Simulation summary

monoclinic MnVB6 (Cm, #8) by DFT (r2SCAN) → volume 7.5 Å^3/atom
K2Au2ZrTe4 (P2), C222 order with 50% unlike pairs by DFT (PBEsol) → total energy with respect to the C222 configuration with 100% unlike-atom pairs 94.05 meV atom⁻¹
H6FeO3F3 (R3m) by DFT (PBEsol) (remark: not the ground state) → optical absorption threshold at 10 per micron 2.421 eV, reflectivity R(λ = 589 nm) 9.214 %, refractive index at 589 nm 1.872, optical constant k at λ = 589 nm 0.007, refractive index at 193 nm 1.527, optical constant k at λ = 193 nm 0.672
AlN (F-43m), +3% shear strain between [110] and [001] by hybrid DFT (HSE06) → calculated E_g 4.44 eV; vs measured: unstrained AlN (zincblende, F-43m): band gap = 5.4 eV (indirect)
monoclinic ordered Sc2Te0.5Se2.5 (C2, #5), +2.4% uniaxial strain along [100] by DFT (r2SCAN) (remark: doubtful) → average electron effective mass 1.26 m_0
Lu2Nb2SiO9 (C2/m) by DFT (PBEsol) → average Lu-site bond length (first coordination sphere) 2.373 angstrom
Co6Ga2Al (C2/m) by DFT (r2SCAN) → ⟨d⟩ from the Co site to its 14 NNs 2.659 angstrom
Ti2Ge (I4/mcm) by DFT-LDA (remark: doubtful: it includes the strain energy of another functional's geometry) → formation energy from the elements -0.63 eV/atom
tetragonal Zr5W3 (P4/mmm, #123), on the lattice of Ta5W3 by MN15-L → calculated E_g 0.00 eV
Fe2Sb3 (R-3c) by r²SCAN+rVV10 (remark: doubtful) → volume 20.6 Å^3/atom
CuHf (Pm-3m) by DFT (r2SCAN) → net magnetic moment μ 0.00 μB per atom
hexagonal Nb2Co3Si (P63/mmc, #194) by HSE12s → electronic DOS in a window of about ±0.4 eV centered on the Fermi energy 0.595 states/eV per atom
monoclinic C12H20CoN2O12 (C2/m, #12), at 0.5 GPa by hybrid DFT (HSE06) → net magnetic moment μ 0.06 μB per atom
VMnIrNi (Pmmm) by DFT (r2SCAN) (remark: doubtful) → net magnetic moment μ 0.61 μB per atom
LaAg6Si2 (P4/mmm) by PET-OMAD-S (machine-learned potential) → formation energy from the elements -0.26 eV/atom
monoclinic La5Si2O12 (C2/m, #12) by hybrid DFT (HSE06) → calculated E_g 0.00 eV
SnSi7C3Ge5 (R3m) by OFR2 → electronic DOS in a window of about ±0.4 eV centered on the Fermi energy 0.105 states/eV per atom
L12 TaRh3 (Pm-3m, #221) by PET-OMat-S (machine-learned potential) → Voigt–Reuss–Hill shear modulus 149.3 GPa, polycrystalline Young's modulus (Hill) 374.4 GPa, c11 392.8 GPa, c12 183.5 GPa, c44 189.6 GPa, Hill-averaged Poisson ratio 0.254
rhombohedral PtAgF6 (R-3, #148), +3% uniaxial strain along [1-100] by PET-MAD-S 1.6 (machine-learned potential) → volume 13.8 Å^3/atom
monoclinic In3AsS3 (Cm, #8) by hybrid DFT (HSE06) → optical absorption threshold at 10 per micron 3.074 eV, reflectivity R(λ = 589 nm) 20.70 %, refractive index at 589 nm 2.663, optical constant k at λ = 589 nm 0.131, refractive index at 193 nm 2.352, optical constant k at λ = 193 nm 1.754
cubic MgTiIrGa (F-43m, #216) by SCAN → formation energy from the elements -0.73 eV/atom
trigonal Ga2Bi2Se5 (P-3m1, #164) by r²SCAN+rVV10 → length of lattice vector a 4.048 angstrom, c-axis lattice parameter 15.95 angstrom, volumetric mass density 6.986 g/cm^3, nearest-neighbor distance averaged over all atoms 2.792 angstrom
8H-silicon carbide, -0.8% biaxial strain in the (11-20) plane by GFN1-xTB (tight binding) → average electron effective mass 0.54 m_0; vs measured: unstrained SiC (alpha, wurtzite, P63mc): electron mass = 0.6 m_e (300 K)
cubic MnNi15 (Pm-3m, #221) by SevenNet-l3i5 (machine-learned potential) → lowest q = 0 optical phonon frequency ν_opt (minus sign if imaginary) -85.08 cm-1
C10H24Cu2N4O8 (P-1) by r²SCAN+D3(BJ) (remark: not the ground state) → length of lattice vector a 6.085 angstrom, lattice constant b 8.180 angstrom, volumetric mass density 1.899 g/cm^3, nearest-neighbor distance averaged over all atoms 1.182 angstrom, shortest O–neighbor distance in the first coordination shell 1.226 angstrom, longest O–neighbour distance in the first coordination sphere 1.421 angstrom
COS (R3m), at 4.5 GPa by r²SCAN+D3(BJ) → average electron effective mass 1.36 m_0
trigonal Ni8AuInSn2 (P3m1, #156), at 4 GPa by DFT (r2SCAN) → electronic DOS in a window of about ±0.4 eV centered on the Fermi energy 0.785 states/eV per atom
hexagonal ScInO3 (P63/mmc, #194) by DFT-LDA (remark: doubtful) → directionally averaged hole effective mass (harmonic mean) 0.696 m_0
triclinic C5H6N2O4 (P-1, #2), at 6 GPa by LC-ωPBE → calculated E_g 10.24 eV
HfZrSeO5 (Pm), -0.5% uniaxial strain along [010] by rev-vdW-DF2 → E(ε) − E(0) 0.315 meV atom⁻¹, tension-positive uniaxial stress -1.367 GPa
orthorhombic ZrSiO4 (zirconium silicate) (Pmmm, #47), on the lattice of GeSiO4 by PBE0 → calculated E_g 4.01 eV; vs measured: unstrained ZrSiO4 (body-centred tetragonal, I41/amd): band gap = 6.5 eV (approximate)
orthorhombic ordered Sr0.5Ca1.5IrAgN (Pmma, #51) by PET-MAD-S 1.6 (machine-learned potential) → K_0 75 GPa